DFT results

WSSe [P-6m2, No. 187] was studied in PBE+D3(BJ), where its ΔEf equals -0.74 eV/atom.
ε-Fe (+1.5% [11-20] uniaxial strain) was studied in GGA-PBE (remark: doubtful), where its mean lateral strain ε_lat equals -0.327 %.
Within GGA-PBEsol, Ga₂SnO₄ [Ama2, No. 40] is found to have a calculated lowest direct band-gap energy E_dir of 3.003 eV.
W₃HfO₈ [P2/m, No. 10] was studied in LAK (remark: doubtful: it includes the strain energy of another functional's geometry), where its ΔEf equals -2.39 eV/atom.
LiMgAuSn [F-43m] was studied in GGA-PBEsol (remark: doubtful), where its Fermi-surface average of vF equals 7.901 10⁵ m/s.
Ga₂InAlS₆ [R3, No. 146] was studied in GGA-PBEsol, where its unit cell dimension a equals 6.212 angstrom, its unit-cell edge length c equals 16.78 angstrom, its mass density equals 4.207 g/cm^3, its average nearest-neighbor distance equals 2.395 angstrom, its distance from gallium to the closest atom in its first coordination shell equals 2.374 angstrom and its distance from Ga to its farthest first-shell neighbor equals 2.610 angstrom.
Within DFT-LDA, CoNi₃SiPb₃ [Pm, No. 6] (cell parameters taken from CoNi₃SiGe₃) is found to have a DOS near EF (about ±0.2 eV) of 0.298 states/eV per atom.
Within PET-OMat-S (machine-learned potential), FeW₃ [R-3m, No. 166] is found to have a compression modulus of 280 GPa.